Calculated properties

a-Se₉₄As₆ by r²SCAN with HSE06's shift (remark: a learned potential made the glass) → n (λ = 1550 nm) 2.702